DFT results

When GaIn<sub>3</sub>As<sub>3</sub>Sb (space group Pmm2) is calculated with GGA-PBEsol (remark: doubtful), the Θ<sub>D</sub> (elastic) is 230.0 K.
When TiMoCoAl (space group Pmmm) ((010) plane strained biaxially by +1.5%) is calculated with GGA-PBE, the near-Fermi-level density of states (DOS, window half-width ≈ 0.2 eV) is 1.129 states/eV per atom, the Fermi-surface average of v<sub>F</sub> is 2.926 10⁵ m/s, the strain energy is 5.169 meV atom⁻¹ and the half-trace of the in-plane stress tensor (compression negative) is 4.017 GPa.